[r2SCAN+rVV10] Sb1 Si2 Te3 Y6 in C2/m, no. 12: imaginary part of the interband dielectric function at 3 eV = 8.7, imaginary part of the interband dielectric function at 5 eV = 10
[r2SCAN+rVV10] Bi12 Ca1 Pt4 in Im-3, no. 204: imaginary part of the interband dielectric function at 0.5 eV = 106, imaginary part of the interband dielectric function at 0.75 eV = 53, imaginary part of the interband dielectric function at 1 eV = 31, imaginary part of the interband dielectric function at 1.25 eV = 38, imaginary part of the interband dielectric function at 1.5 eV = 36, imaginary part of the interband dielectric function at 2 eV = 24
[DFT (r2SCAN)] Au2 La2 Pt15 in R-3m, no. 166: imaginary part of the interband dielectric function at 3 eV = 16, imaginary part of the interband dielectric function at 5 eV = 6.7
[DFT (r2SCAN)] B6 Ta2 Zr1 in P6/mmm, no. 191: imaginary part of the interband dielectric function at 0.5 eV = 58, imaginary part of the interband dielectric function at 0.75 eV = 36, imaginary part of the interband dielectric function at 1 eV = 24, imaginary part of the interband dielectric function at 1.25 eV = 20, imaginary part of the interband dielectric function at 1.5 eV = 17, imaginary part of the interband dielectric function at 2 eV = 14
[DFT (r2SCAN)] β-Be: imaginary part of the interband dielectric function at 0.5 eV = 8.7, imaginary part of the interband dielectric function at 0.75 eV = 9.2, imaginary part of the interband dielectric function at 1 eV = 8.9, imaginary part of the interband dielectric function at 1.25 eV = 8.8, imaginary part of the interband dielectric function at 1.5 eV = 8.9, imaginary part of the interband dielectric function at 2 eV = 9.7
[DFT (r2SCAN)] Ag1 Ga4 Pd3 Y2 in P-4m2, no. 115: imaginary part of the interband dielectric function at 0.5 eV = 113, imaginary part of the interband dielectric function at 0.75 eV = 51, imaginary part of the interband dielectric function at 1 eV = 37, imaginary part of the interband dielectric function at 1.25 eV = 23, imaginary part of the interband dielectric function at 1.5 eV = 15, imaginary part of the interband dielectric function at 2 eV = 9.4
[DFT (r2SCAN)] O6 Rh1 Tl3 in R-3, no. 148: imaginary part of the interband dielectric function at 3 eV = 5.4, imaginary part of the interband dielectric function at 5 eV = 4.5
[DFT (r2SCAN)] Cu4 Ni5 in I4/mmm, no. 139: imaginary part of the interband dielectric function at 0.5 eV = 75, imaginary part of the interband dielectric function at 0.75 eV = 43, imaginary part of the interband dielectric function at 1 eV = 34, imaginary part of the interband dielectric function at 1.25 eV = 29, imaginary part of the interband dielectric function at 1.5 eV = 23, imaginary part of the interband dielectric function at 2 eV = 16
[DFT (r2SCAN)] La6 Mg23 Ru1 in Fm-3m, no. 225: imaginary part of the interband dielectric function at 0.5 eV = 88, imaginary part of the interband dielectric function at 0.75 eV = 74, imaginary part of the interband dielectric function at 1 eV = 57, imaginary part of the interband dielectric function at 1.25 eV = 40, imaginary part of the interband dielectric function at 1.5 eV = 33, imaginary part of the interband dielectric function at 2 eV = 21
[DFT (r2SCAN)] ordered PtIn0.5Al0.5 in P6_3/mmc, no. 194: imaginary part of the interband dielectric function at 3 eV = 15, imaginary part of the interband dielectric function at 5 eV = 8.3
[DFT (r2SCAN)] B10 Ca2 Ni1 in Pbam, no. 55: imaginary part of the interband dielectric function at 3 eV = 8.8, imaginary part of the interband dielectric function at 5 eV = 5.5
[DFT (r2SCAN)] Hf1 Mg1 S4 Sc1 in Imma, no. 74: imaginary part of the interband dielectric function at 0.5 eV = 2.3, imaginary part of the interband dielectric function at 0.75 eV = 3.0, imaginary part of the interband dielectric function at 1 eV = 2.1, imaginary part of the interband dielectric function at 1.25 eV = 0.79, imaginary part of the interband dielectric function at 1.5 eV = 0.24, imaginary part of the interband dielectric function at 2 eV = 0.27
[DFT (r2SCAN)] Ti2Nb2In in C2/m: imaginary part of the interband dielectric function at 3 eV = 18, imaginary part of the interband dielectric function at 5 eV = 11
[DFT (r2SCAN)] C2 Ge1 P1 Ta4 in P-6m2, no. 187: imaginary part of the interband dielectric function at 3 eV = 16, imaginary part of the interband dielectric function at 5 eV = 11
[DFT (r2SCAN)] Ca1 Mg4 Zn2 in Cmmm, no. 65: imaginary part of the interband dielectric function at 3 eV = 5.7, imaginary part of the interband dielectric function at 5 eV = 1.8
[DFT (r2SCAN)] MgPt5As in P4/mmm: imaginary part of the interband dielectric function at 0.5 eV = 19, imaginary part of the interband dielectric function at 0.75 eV = 18, imaginary part of the interband dielectric function at 1 eV = 30, imaginary part of the interband dielectric function at 1.25 eV = 40, imaginary part of the interband dielectric function at 1.5 eV = 46, imaginary part of the interband dielectric function at 2 eV = 41
[DFT (r2SCAN)] Sc2NiAg in P4/mmm: imaginary part of the interband dielectric function at 0.5 eV = 29, imaginary part of the interband dielectric function at 0.75 eV = 18, imaginary part of the interband dielectric function at 1 eV = 14, imaginary part of the interband dielectric function at 1.25 eV = 8.4, imaginary part of the interband dielectric function at 1.5 eV = 7.5, imaginary part of the interband dielectric function at 2 eV = 6.4
[DFT (r2SCAN)] Cu2 Si2 Sr1 in I4/mmm, no. 139: imaginary part of the interband dielectric function at 0.5 eV = 25, imaginary part of the interband dielectric function at 0.75 eV = 20, imaginary part of the interband dielectric function at 1 eV = 12, imaginary part of the interband dielectric function at 1.25 eV = 9.7, imaginary part of the interband dielectric function at 1.5 eV = 8.4, imaginary part of the interband dielectric function at 2 eV = 7.9
[DFT (r2SCAN)] Hf6 Sb2 Ti1 in P-62m, no. 189: imaginary part of the interband dielectric function at 0.5 eV = 56, imaginary part of the interband dielectric function at 0.75 eV = 58, imaginary part of the interband dielectric function at 1 eV = 41, imaginary part of the interband dielectric function at 1.25 eV = 33, imaginary part of the interband dielectric function at 1.5 eV = 26, imaginary part of the interband dielectric function at 2 eV = 27
[DFT (r2SCAN)] In4 Pd1 in P4/mmm, no. 123: imaginary part of the interband dielectric function at 3 eV = 5.8, imaginary part of the interband dielectric function at 5 eV = 3.9
[DFT (r2SCAN)] Ce1 Cu2 K1 P2 in P-3m1, no. 164: imaginary part of the interband dielectric function at 0.5 eV = 3.4, imaginary part of the interband dielectric function at 0.75 eV = 1.0, imaginary part of the interband dielectric function at 1 eV = 1.5, imaginary part of the interband dielectric function at 1.25 eV = 3.0, imaginary part of the interband dielectric function at 1.5 eV = 6.7, imaginary part of the interband dielectric function at 2 eV = 12
[DFT (r2SCAN)] Ba1 Ga1 In11 in C2/m, no. 12: imaginary part of the interband dielectric function at 3 eV = 7.3, imaginary part of the interband dielectric function at 5 eV = 1.6
[DFT (r2SCAN)] Au1 La1 Ni2 in Pmma, no. 51: imaginary part of the interband dielectric function at 0.5 eV = 68, imaginary part of the interband dielectric function at 0.75 eV = 53, imaginary part of the interband dielectric function at 1 eV = 39, imaginary part of the interband dielectric function at 1.25 eV = 27, imaginary part of the interband dielectric function at 1.5 eV = 23, imaginary part of the interband dielectric function at 2 eV = 18
[DFT (r2SCAN)] Ca1 Ir1 Sn5 in P4/mmm, no. 123: imaginary part of the interband dielectric function at 3 eV = 17, imaginary part of the interband dielectric function at 5 eV = 7.0
[DFT (r2SCAN)] Sr2PtAu3Ge4 in P-4m2: imaginary part of the interband dielectric function at 3 eV = 7.1, imaginary part of the interband dielectric function at 5 eV = 6.6
[r2SCAN+rVV10] Ag2 Br9 Mg1 Rb3 in P-3m1, no. 164: imaginary part of the interband dielectric function at 0.5 eV = 21, imaginary part of the interband dielectric function at 0.75 eV = 11, imaginary part of the interband dielectric function at 1 eV = 11, imaginary part of the interband dielectric function at 1.25 eV = 3.1, imaginary part of the interband dielectric function at 1.5 eV = 1.5, imaginary part of the interband dielectric function at 2 eV = 1.8
[DFT (r2SCAN)] Ca1 Pd5 Si2 Y1 in P4/mmm, no. 123: imaginary part of the interband dielectric function at 3 eV = 8.7, imaginary part of the interband dielectric function at 5 eV = 5.8
[DFT (r2SCAN)] Hf1 Te1 in P-6m2, no. 187: imaginary part of the interband dielectric function at 0.5 eV = 23, imaginary part of the interband dielectric function at 0.75 eV = 19, imaginary part of the interband dielectric function at 1 eV = 18, imaginary part of the interband dielectric function at 1.25 eV = 20, imaginary part of the interband dielectric function at 1.5 eV = 24, imaginary part of the interband dielectric function at 2 eV = 16
[DFT (r2SCAN)] Al1 Mg2 Zn2 in P4/mbm, no. 127: imaginary part of the interband dielectric function at 3 eV = 9.5, imaginary part of the interband dielectric function at 5 eV = 1.9
[DFT (r2SCAN)] Ba1 Ge1 In2 Zn1 in Imm2, no. 44: imaginary part of the interband dielectric function at 3 eV = 15, imaginary part of the interband dielectric function at 5 eV = 5.0
[DFT (r2SCAN)] Au1 Cu5 Pd2 in I4/mmm, no. 139: imaginary part of the interband dielectric function at 0.5 eV = 23, imaginary part of the interband dielectric function at 0.75 eV = 9.2, imaginary part of the interband dielectric function at 1 eV = 13, imaginary part of the interband dielectric function at 1.25 eV = 25, imaginary part of the interband dielectric function at 1.5 eV = 26, imaginary part of the interband dielectric function at 2 eV = 16
[DFT (r2SCAN)] PdAuZn6 in P4/mmm: imaginary part of the interband dielectric function at 0.5 eV = 106, imaginary part of the interband dielectric function at 0.75 eV = 30, imaginary part of the interband dielectric function at 1 eV = 12, imaginary part of the interband dielectric function at 1.25 eV = 12, imaginary part of the interband dielectric function at 1.5 eV = 16, imaginary part of the interband dielectric function at 2 eV = 14